Relaxed structures from a DFT study of As on Ga's site at the P core of the 30° Shockley partial in GaP (F-43m)

They can include metastable forms and reference structures, such as a clean host or a free molecule. Learned potentials proposed many of the starting structures, and made any amorphous part.

The defect in the dipole's cell (AsGa287P288, charge +2), relaxed in r2SCAN:
576
Lattice="20.6184 -18.908 0.9328 19.5518 18.908 -0.8187 0 0 15.4207" pbc="T T T"
P 12.017 9.045 -0.344
Ga 27.644 9.774 -0.28
P 16.535 5.895 -0.174
Ga 25.448 6.669 -0.197
P 18.741 9.034 -0.156
P 25.416 9.046 -0.202
Ga 14.262 9.825 -0.223
Ga 20.966 9.815 -0.151
P 14.288 12.19 -0.198
P 21.075 2.746 -0.067
Ga 16.603 3.54 -0.11
Ga 23.293 3.531 -0.092
P 23.228 5.895 -0.146
Ga 18.767 6.674 -0.144
P 20.97 12.176 -0.117
Ga 16.528 12.972 -0.126
Ga 23.181 12.968 -0.144
P 23.202 15.323 -0.07
Ga 21.189 0.388 0.044
P 16.591 15.333 -0.042
Ga 18.828 16.137 -0.016
P 12.471 -0.444 0.141
Ga 14.639 0.398 0.052
Ga 25.832 -2.749 0.23
Ga 12.557 -2.799 0.272
P 28.17 -6.672 0.388
P 30.428 -3.45 0.388
As 10.31 -6.027 0.454
Ga 30.41 -5.837 0.48
P 10.329 -3.724 0.464
P 8.067 -6.737 0.567
Ga 5.84 -2.774 0.692
Ga 32.694 -2.703 0.826
P 5.909 -0.408 0.826
Ga 3.754 0.432 0.931
P 39.644 -0.404 1.062
Ga 37.438 0.397 1.119
P 32.87 -0.355 1.229
P 4.061 2.775 1.156
Ga 6.331 3.54 1.218
P 6.388 5.901 1.318
Ga 33.166 3.596 1.442
P 33.204 5.951 1.48
Ga 8.641 6.663 1.5
P 9.231 -0.629 1.616
P 10.987 2.692 1.625
P 30.954 2.885 1.609
Ga 28.758 6.702 1.612
P 28.738 9.064 1.642
Ga 10.896 9.86 1.559
Ga 13.217 3.532 1.734
P 13.163 5.891 1.658
P 26.557 5.899 1.723
Ga 15.403 6.679 1.739
P 15.388 9.04 1.717
Ga 24.298 9.805 1.742
P 17.728 2.75 1.841
P 24.407 2.746 1.839
Ga 19.954 3.532 1.85
Ga 26.616 3.53 1.776
P 19.887 5.89 1.792
Ga 22.11 6.669 1.783
P 22.081 9.03 1.772
Ga 17.622 9.822 1.769
P 17.638 12.183 1.803
P 24.3 12.166 1.756
Ga 19.865 12.973 1.822
P 28.889 -0.393 1.882
Ga 24.539 0.385 1.936
P 19.914 15.333 1.904
Ga 22.133 16.139 1.889
P 15.655 -0.393 2.034
P 22.326 -0.403 1.973
Ga 11.314 0.377 2.001
Ga 17.873 0.398 1.991
P 18.012 -16.141 2.122
Ga 20.234 -15.343 2.09
P 20.237 -3.542 2.107
Ga 22.465 -2.759 2.109
Ga 15.803 -2.743 2.133
P 20.297 -12.982 2.165
Ga 15.869 -12.189 2.222
Ga 22.529 -12.196 2.175
P 15.874 -9.828 2.247
P 22.551 -9.834 2.202
Ga 24.789 -9.053 2.245
Ga 18.099 -9.045 2.203
P 18.071 -6.685 2.188
P 24.78 -6.691 2.219
Ga 13.663 -5.89 2.24
Ga 20.3 -5.9 2.172
P 13.581 -3.547 2.231
P 26.975 -3.538 2.198
Ga 29.208 -2.713 2.24
Ga 30.942 0.624 2.241
Ga 11.409 -9.129 2.349
Ga 27.017 -5.899 2.289
P 29.282 -9.866 2.392
P 11.406 -6.72 2.395
P 31.535 -6.668 2.443
Ga 9.15 -2.885 2.369
Ga 6.941 -5.927 2.571
P 6.947 -3.593 2.574
Ga 7.208 0.388 2.641
Ga 33.787 -5.911 2.652
P 33.839 -3.548 2.735
Ga 36.102 -2.776 2.827
P 2.732 -0.404 2.863
Ga 0.53 0.407 2.919
P 36.34 -0.417 3.029
Ga 34.146 0.36 3.126
P 7.505 2.704 3.133
P 34.25 2.755 3.328
Ga 32.093 6.721 3.419
Ga 9.783 3.447 3.479
Ga 29.887 3.688 3.548
P 9.777 5.834 3.458
P 29.859 6.017 3.541
P 12.018 9.043 3.512
Ga 12.016 6.666 3.561
Ga 14.26 9.829 3.633
Ga 27.621 9.819 3.591
P 14.354 2.747 3.704
P 27.728 2.755 3.696
Ga 16.595 3.534 3.75
P 16.531 5.892 3.682
P 23.229 5.889 3.708
Ga 18.764 6.673 3.713
Ga 25.444 6.672 3.658
P 18.743 9.034 3.697
P 25.412 9.035 3.656
Ga 20.969 9.818 3.705
P 14.28 12.196 3.66
P 20.985 12.181 3.733
Ga 16.521 12.973 3.734
Ga 23.204 12.975 3.715
Ga 27.804 0.368 3.826
P 21.076 2.744 3.786
Ga 23.291 3.527 3.761
P 16.574 15.334 3.824
P 23.247 15.338 3.784
Ga 18.808 16.134 3.845
P 19.007 -0.4 3.91
P 25.607 -0.406 3.903
Ga 14.486 0.402 3.934
Ga 21.216 0.388 3.891
P 21.333 -16.135 4.012
Ga 23.57 -15.336 4.023
Ga 19.124 -2.755 4.025
P 12.237 -0.409 4.044
Ga 16.905 -15.35 4.066
P 16.963 -12.982 4.135
P 23.641 -12.978 4.106
Ga 19.186 -12.195 4.101
P 19.201 -9.832 4.129
Ga 21.431 -9.048 4.126
P 21.412 -6.688 4.109
Ga 16.954 -5.899 4.109
Ga 23.647 -5.908 4.132
P 16.904 -3.544 4.057
P 23.59 -3.55 4.059
Ga 25.821 -2.757 4.093
Ga 25.885 -12.2 4.168
P 25.918 -9.834 4.186
Ga 14.766 -9.055 4.181
P 14.721 -6.697 4.171
P 28.173 -6.668 4.242
P 30.443 -3.446 4.239
Ga 12.451 -2.751 4.15
P 12.543 -9.825 4.264
Ga 28.162 -9.046 4.292
Ga 30.416 -5.834 4.333
P 10.229 -3.494 4.348
P 8.053 -6.729 4.444
Ga 10.217 -5.865 4.359
Ga 5.911 -2.773 4.564
P 6.183 -0.417 4.642
Ga 32.732 -2.734 4.669
Ga 31.011 0.621 4.723
Ga 3.93 0.406 4.755
P 39.58 -0.405 4.934
Ga 37.378 0.4 5.003
P 4.09 2.764 5.001
P 33.061 -0.412 5.074
Ga 6.347 3.533 5.06
P 6.397 5.898 5.161
Ga 33.184 3.612 5.274
P 33.204 5.968 5.33
Ga 8.646 6.664 5.347
P 30.99 2.87 5.425
Ga 10.897 9.863 5.413
P 10.947 2.679 5.506
P 13.153 5.879 5.518
Ga 28.75 6.725 5.492
P 28.74 9.075 5.498
Ga 13.199 3.514 5.6
Ga 26.606 3.536 5.612
P 19.887 5.889 5.646
P 26.554 5.901 5.579
Ga 15.397 6.672 5.594
Ga 22.109 6.666 5.636
P 15.385 9.035 5.57
P 22.076 9.026 5.628
Ga 17.622 9.818 5.622
Ga 24.292 9.804 5.596
P 24.284 12.161 5.63
P 29.067 -0.342 5.727
P 17.732 2.75 5.692
P 24.399 2.744 5.695
Ga 19.956 3.531 5.703
P 17.642 12.179 5.653
Ga 19.87 12.971 5.671
P 19.921 15.332 5.748
Ga 22.14 16.142 5.731
P 15.677 -0.399 5.831
P 22.302 -0.407 5.843
Ga 17.885 0.397 5.812
Ga 24.507 0.384 5.817
Ga 20.223 -15.34 5.949
P 17.997 -16.138 5.981
P 20.292 -12.978 6.022
Ga 22.523 -12.188 6.032
P 18.056 -6.683 6.043
Ga 20.288 -5.901 6.027
P 13.581 -3.559 6.047
P 20.231 -3.544 5.967
Ga 15.79 -2.752 5.973
Ga 22.458 -2.763 5.968
Ga 11.178 0.379 6.049
Ga 15.869 -12.179 6.075
P 15.867 -9.82 6.105
P 22.551 -9.827 6.058
Ga 18.091 -9.042 6.059
Ga 24.79 -9.046 6.102
P 24.786 -6.682 6.075
Ga 13.62 -5.912 6.107
Ga 27.027 -5.886 6.143
P 26.997 -3.52 6.05
Ga 29.237 -2.68 6.088
P 29.284 -9.865 6.244
Ga 11.411 -9.083 6.199
P 11.413 -6.73 6.185
P 31.533 -6.666 6.299
Ga 6.933 -5.963 6.399
Ga 9.144 -2.87 6.399
Ga 33.784 -5.908 6.517
P 6.945 -3.62 6.465
P 33.827 -3.545 6.614
Ga 36.085 -2.763 6.694
P 2.763 -0.398 6.654
Ga 0.556 0.408 6.727
Ga 7.079 0.421 6.692
P 36.268 -0.398 6.926
Ga 34.057 0.424 7.048
P 7.462 2.744 7.013
P 9.155 -0.582 7.066
P 34.234 2.794 7.192
Ga 9.757 3.473 7.347
P 9.769 5.851 7.317
Ga 32.086 6.725 7.279
Ga 29.893 3.585 7.382
P 29.873 5.948 7.385
Ga 12.013 6.672 7.417
P 12.018 9.047 7.366
Ga 27.611 9.823 7.434
P 27.71 2.77 7.541
P 16.536 5.899 7.536
Ga 25.436 6.664 7.513
P 25.407 9.025 7.509
Ga 14.263 9.826 7.487
P 14.29 12.191 7.512
Ga 27.881 0.415 7.619
P 14.377 2.747 7.556
P 21.071 2.742 7.644
Ga 16.604 3.545 7.6
Ga 23.288 3.526 7.618
P 23.221 5.886 7.565
Ga 18.767 6.676 7.567
P 18.74 9.034 7.554
Ga 20.964 9.815 7.56
P 20.967 12.175 7.594
Ga 16.532 12.973 7.585
Ga 23.179 12.964 7.568
P 23.207 15.322 7.641
P 25.667 -0.395 7.73
P 16.591 15.333 7.668
Ga 18.828 16.136 7.695
P 18.968 -0.398 7.773
Ga 14.634 0.407 7.762
Ga 21.185 0.384 7.755
P 21.341 -16.136 7.857
Ga 16.902 -15.343 7.928
Ga 23.577 -15.339 7.867
P 16.888 -3.54 7.913
P 23.598 -3.544 7.912
Ga 19.109 -2.753 7.881
Ga 25.831 -2.749 7.94
P 12.476 -0.433 7.85
P 16.96 -12.977 7.991
P 23.645 -12.98 7.952
Ga 19.184 -12.192 7.958
Ga 25.89 -12.208 8.016
P 19.2 -9.829 7.983
P 25.919 -9.84 8.039
Ga 14.749 -9.047 8.041
Ga 21.43 -9.046 7.982
P 14.721 -6.687 8.033
P 21.41 -6.686 7.961
Ga 16.945 -5.897 7.972
Ga 23.648 -5.904 7.985
Ga 12.497 -2.792 7.987
P 12.525 -9.82 8.124
Ga 28.162 -9.05 8.146
P 28.171 -6.671 8.098
P 30.428 -3.45 8.098
Ga 10.305 -6.048 8.165
Ga 30.411 -5.836 8.19
P 10.351 -3.737 8.171
P 8.069 -6.741 8.283
Ga 5.851 -2.778 8.405
Ga 32.695 -2.702 8.536
P 5.904 -0.406 8.538
Ga 3.754 0.431 8.643
P 39.644 -0.405 8.772
Ga 37.438 0.398 8.829
P 32.871 -0.354 8.938
P 4.058 2.777 8.867
Ga 6.325 3.55 8.93
P 6.386 5.908 9.029
Ga 33.163 3.605 9.153
P 33.197 5.963 9.191
Ga 8.641 6.666 9.21
P 9.215 -0.589 9.328
P 10.989 2.704 9.335
P 30.954 2.886 9.318
Ga 28.755 6.717 9.317
P 28.741 9.069 9.337
Ga 10.897 9.861 9.269
Ga 13.219 3.539 9.443
P 13.165 5.896 9.369
P 26.558 5.897 9.431
Ga 15.405 6.682 9.449
P 15.389 9.042 9.428
Ga 24.293 9.808 9.442
P 24.406 2.744 9.549
Ga 26.615 3.531 9.485
P 19.885 5.889 9.502
Ga 22.108 6.668 9.492
P 22.078 9.028 9.483
Ga 17.624 9.823 9.48
P 17.641 12.184 9.516
P 24.291 12.168 9.475
Ga 19.869 12.972 9.535
P 28.889 -0.393 9.592
Ga 24.538 0.384 9.647
P 17.727 2.75 9.551
Ga 19.952 3.531 9.56
P 19.916 15.333 9.615
Ga 22.135 16.136 9.595
P 15.656 -0.394 9.741
P 22.325 -0.405 9.683
Ga 11.309 0.387 9.7
Ga 17.87 0.398 9.7
P 18.011 -16.14 9.831
Ga 20.233 -15.342 9.8
P 20.236 -3.543 9.816
Ga 22.463 -2.761 9.819
Ga 15.789 -2.748 9.839
P 20.296 -12.981 9.874
Ga 15.864 -12.183 9.933
Ga 22.528 -12.195 9.885
P 22.55 -9.834 9.911
Ga 18.091 -9.043 9.914
P 18.06 -6.684 9.898
P 24.778 -6.691 9.928
Ga 20.292 -5.9 9.883
P 13.579 -3.555 9.927
P 26.975 -3.537 9.908
Ga 29.208 -2.712 9.95
P 15.865 -9.822 9.956
Ga 24.788 -9.053 9.955
Ga 13.616 -5.909 9.969
Ga 27.017 -5.899 9.998
Ga 9.178 -2.872 10.005
Ga 30.942 0.625 9.95
P 29.282 -9.864 10.102
Ga 11.41 -9.08 10.079
P 11.409 -6.725 10.12
P 31.536 -6.667 10.153
Ga 6.94 -5.952 10.208
P 6.972 -3.604 10.273
Ga 7.211 0.403 10.342
Ga 33.788 -5.91 10.362
P 33.84 -3.548 10.445
Ga 36.103 -2.776 10.537
P 2.732 -0.405 10.575
Ga 0.531 0.407 10.63
P 36.34 -0.417 10.739
Ga 34.146 0.361 10.835
P 7.499 2.715 10.844
P 34.25 2.755 11.035
Ga 32.093 6.72 11.141
Ga 9.778 3.45 11.186
P 9.777 5.836 11.17
P 29.858 6.016 11.246
P 12.018 9.044 11.223
Ga 29.886 3.687 11.257
Ga 12.015 6.667 11.272
Ga 14.26 9.829 11.344
Ga 27.621 9.819 11.271
P 14.354 2.747 11.413
P 27.727 2.755 11.406
P 16.531 5.892 11.392
P 23.228 5.889 11.418
Ga 18.764 6.674 11.423
Ga 25.443 6.671 11.362
P 18.744 9.035 11.41
P 25.412 9.035 11.359
Ga 20.97 9.819 11.414
P 14.28 12.196 11.371
Ga 16.521 12.973 11.445
Ga 23.208 12.975 11.421
Ga 27.804 0.368 11.536
P 21.076 2.744 11.496
Ga 16.595 3.534 11.459
Ga 23.291 3.527 11.47
P 20.988 12.182 11.453
P 16.575 15.334 11.534
P 23.251 15.337 11.493
P 19.007 -0.4 11.62
P 25.607 -0.406 11.613
Ga 14.487 0.402 11.637
Ga 21.216 0.388 11.601
Ga 18.809 16.134 11.554
P 21.333 -16.135 11.722
Ga 23.569 -15.336 11.733
Ga 19.126 -2.755 11.734
P 12.238 -0.41 11.744
Ga 16.905 -15.35 11.775
P 16.963 -12.983 11.842
P 23.641 -12.978 11.816
Ga 19.186 -12.196 11.81
P 19.201 -9.832 11.836
Ga 21.432 -9.048 11.836
P 21.412 -6.688 11.816
Ga 16.958 -5.9 11.83
Ga 23.647 -5.908 11.841
P 23.59 -3.55 11.769
P 16.906 -3.545 11.762
Ga 12.452 -2.753 11.83
Ga 25.821 -2.757 11.803
Ga 25.884 -12.199 11.881
P 25.918 -9.833 11.897
Ga 14.766 -9.055 11.898
P 14.726 -6.698 11.886
P 30.443 -3.446 11.949
P 12.542 -9.826 11.983
Ga 28.162 -9.045 12.003
P 28.173 -6.668 11.952
Ga 10.218 -5.867 11.992
Ga 30.415 -5.834 12.043
P 10.228 -3.495 12.025
P 8.054 -6.729 12.121
Ga 5.917 -2.776 12.235
P 6.188 -0.419 12.343
Ga 32.732 -2.734 12.379
Ga 31.01 0.62 12.432
Ga 3.935 0.404 12.464
P 39.58 -0.406 12.645
Ga 37.378 0.399 12.713
P 4.09 2.762 12.712
P 33.062 -0.412 12.783
Ga 6.347 3.532 12.771
P 6.397 5.896 12.875
Ga 33.187 3.601 12.985
P 33.211 5.955 13.041
P 30.99 2.869 13.134
Ga 8.645 6.664 13.058
Ga 10.896 9.863 13.123
P 10.945 2.671 13.216
P 13.152 5.875 13.229
Ga 28.752 6.708 13.197
P 28.734 9.066 13.19
Ga 13.198 3.51 13.308
Ga 26.606 3.534 13.322
P 26.552 5.901 13.286
Ga 15.396 6.67 13.304
Ga 22.112 6.668 13.345
P 15.385 9.033 13.281
P 22.081 9.029 13.339
Ga 17.621 9.817 13.333
Ga 24.297 9.802 13.295
P 24.301 12.16 13.349
P 29.066 -0.343 13.437
P 24.399 2.745 13.405
P 17.733 2.75 13.402
Ga 19.958 3.532 13.413
P 19.889 5.89 13.356
P 17.641 12.179 13.366
Ga 19.868 12.972 13.383
Ga 22.14 16.143 13.434
P 15.678 -0.398 13.538
Ga 17.888 0.398 13.521
Ga 24.507 0.384 13.527
P 19.921 15.333 13.458
P 22.303 -0.406 13.553
P 17.998 -16.14 13.691
Ga 20.223 -15.341 13.658
P 20.293 -12.979 13.731
Ga 22.524 -12.189 13.742
Ga 20.299 -5.901 13.739
P 13.587 -3.553 13.739
P 20.234 -3.544 13.677
Ga 22.46 -2.761 13.678
Ga 15.808 -2.748 13.678
Ga 11.185 0.369 13.744
Ga 15.875 -12.187 13.786
P 15.876 -9.826 13.813
P 22.552 -9.828 13.767
Ga 18.1 -9.045 13.771
Ga 24.791 -9.046 13.813
P 18.071 -6.685 13.754
P 24.787 -6.682 13.784
Ga 13.671 -5.892 13.83
P 26.998 -3.52 13.761
Ga 29.237 -2.681 13.798
Ga 11.407 -9.134 13.927
P 11.405 -6.73 13.9
Ga 27.028 -5.886 13.853
P 29.283 -9.865 13.955
P 31.532 -6.666 14.01
Ga 6.942 -5.943 14.038
Ga 9.122 -2.885 14.037
Ga 33.782 -5.908 14.227
P 6.931 -3.614 14.166
P 33.827 -3.545 14.324
Ga 36.086 -2.765 14.404
P 2.765 -0.398 14.364
Ga 0.557 0.408 14.437
Ga 7.085 0.403 14.395
P 36.269 -0.401 14.637
P 7.469 2.728 14.721
P 9.169 -0.62 14.771
Ga 34.058 0.419 14.759
P 34.237 2.787 14.903
P 9.768 5.847 15.027
Ga 32.093 6.698 14.988
Ga 9.759 3.468 15.057
Ga 29.895 3.578 15.092
P 29.874 5.945 15.095
Ga 12.012 6.669 15.127
Ga 27.881 0.414 15.33
P 14.373 2.739 15.266
P 27.709 2.77 15.252
P 25.667 -0.395 15.44
P 18.971 -0.395 15.483
P 21.341 -16.136 15.568
Ga 16.905 -15.347 15.639
Ga 23.578 -15.34 15.576
P 16.892 -3.538 15.623
P 23.6 -3.543 15.622
Ga 19.117 -2.75 15.592
P 16.964 -12.982 15.702
P 23.645 -12.981 15.663
Ga 19.188 -12.195 15.668
Ga 25.89 -12.209 15.729
P 19.206 -9.832 15.694
Ga 14.77 -9.062 15.75
Ga 21.436 -9.046 15.693
P 14.745 -6.698 15.741
P 21.418 -6.686 15.673
Ga 16.973 -5.894 15.682
Ga 23.653 -5.903 15.696
P 12.544 -9.839 15.834
P 25.919 -9.841 15.75
Ga 28.162 -9.05 15.857
